Calculated properties

r²SCAN run on adatom of aluminum on the D022 Al3Hf(112) surface whose top layer is aluminum, outermost atoms shifted to the lowest-energy configuration found without enlarging the as-cut cell (remark: not checked against measurements; uses lower magnetic states in which it wasn't relaxed) finished: Vineyard prefactor for hopping along [11-1] = 13 THz, magnitude of the imaginary frequency at the saddle point, along [11-1] = 1.8 THz
r²SCAN run on adsorbed Al atom on C2/m CuAl(11-1) with Al termination, lowest-energy p(1×1) displacement pattern found for the top atoms, Miller indices for β = 125° (remark: not checked against measurements; a lower path may exist; another, rearranged cut of this plane is lower; this form of the face wouldn't be stable in equilibrium) finished: jump attempt frequency across [1-10] in Vineyard's harmonic transition state theory = 20 THz, abs(ν‡), imaginary mode at the transition state, across [1-10] = 2.0 THz
r²SCAN run on silicon vacancy on the Rh/Si-terminated (010) face of RhSi in the MnP structure, ideal bulk-truncated surface (remark: not checked against measurements; a lower path may exist) finished: Vineyard prefactor for hopping along [100] = 47 THz, magnitude of the imaginary frequency at the saddle point, along [100] = 4.1 THz
r²SCAN run on palladium silicide (P-62m), complex of one Pd atom on an Si site and one Si vacancy (remark: not checked against measurements; the vibrations may not be converged with the k-points; a lower path may exist; may not be converged with the cell's size; the crystal distorts easily, so it may depend on the cell; may be far off, as the crystal is nearly unstable; an unusually small prefactor, for which the harmonic approximation is untested) finished: harmonic TST attempt frequency (Vineyard) for basal-plane hops = 0.00047 THz
r²SCAN run on Ru self-adatom on hcp Ru(10-11), unreconstructed surface, lowest-energy termination (remark: not checked against measurements; uses lower magnetic states in which it wasn't relaxed) finished: jump attempt frequency across [010] in Vineyard's harmonic transition state theory = 2.2 THz, abs(ν‡), imaginary mode at the transition state, across [010] = 1.9 THz
r²SCAN run on Mo adatom on Mo/Si-terminated A15 Mo3Si(100), unreconstructed surface, lowest-energy termination (remark: not checked against measurements) finished: Vineyard attempt frequency (along the faster of two perpendicular surface axes) = 0.85 THz, magnitude of the saddle's imaginary frequency (along the faster of two perpendicular surface axes) = 0.5 THz
r²SCAN run on Al self-adatom on fcc Al(100), ideal bulk-truncated surface (remark: not checked against measurements) finished: attempt frequency ν0 from Vineyard's formula = 0.58 THz, magnitude of the imaginary frequency at the transition state = 1.1 THz
r²SCAN run on ruthenium monovacancy on the mixed ruthenium–silicon termination of CsCl-type RuSi(110), ideal bulk-truncated surface (remark: not checked against measurements) finished: Vineyard prefactor for hopping along [001] = 2.0 THz, magnitude of the imaginary frequency at the saddle point, along [001] = 2.6 THz